Simulation summary

compound	symmetry	system	functional	result
ordered In₀.₇₅Al₀.₂₅As₀.₅Sb₀.₅	R3m, no. 160	tin at the indium position (Sn(In)) (next to 1 As and 3 Sb), 1/12 substitution	r²SCAN	lattice constant a 4.416 Å; lattice constant c 43.45 Å; mean distance from the doped site to its 4 nearest neighbours 2.770 Å; change in volume per atom 0.843 %
NbGe₂	P3₂12, no. 153	zinc at the germanium position (Zn(Ge)), 1/18 substitution	r²SCAN	lattice constant a 4.970 Å; lattice constant c 6.791 Å; mean distance from the doped site to its 10 nearest neighbours 2.786 Å; change in volume per atom -0.151 %
Ba₂AgSn₂	C2/m, no. 12	-	PBEsol	lattice constant a 11.94 Å; lattice constant b 5.063 Å; lattice constant c 12.21 Å; density 6.365 g/cm³; mean distance to the nearest neighbour 3.139 Å; β of the conventional cell 118.7 °
Hf₁₂Zn₁₁CoN₄	R3m, no. 160	-	r²SCAN	lattice constant a 8.432 Å; lattice constant c 20.58 Å
TiIrGe	P6̄2c, no. 190	hafnium at the titanium position (Hf(Ti)), 1/12 substitution	r²SCAN	lattice constant a 6.875 Å; lattice constant c 6.858 Å; mean distance from the doped site to its 15 nearest neighbours 3.019 Å; change in volume per atom 0.828 %
hexagonal La₂O₃	P3̄m1, no. 164	silicon at the oxygen position (Si(O)) (6-fold site), 1/18 substitution	r²SCAN	lattice constant a 3.970 Å; lattice constant c 6.292 Å; mean distance from the doped site to its 6 nearest neighbours 2.969 Å; change in volume per atom 4.875 %
Pd5Zn2Si	Pbam	Cu substituting for Zn, 1 in 8	r²SCAN	lattice constant a 5.385 Å; lattice constant b 10.29 Å; lattice constant c 4.049 Å; mean distance from the doped site to its 10 nearest neighbours 2.678 Å; change in volume per atom -0.400 %
Al₆AsSb₅	Pmm2, no. 25	-	r²SCAN	lattice constant a 4.312 Å; lattice constant b 12.95 Å; lattice constant c 6.079 Å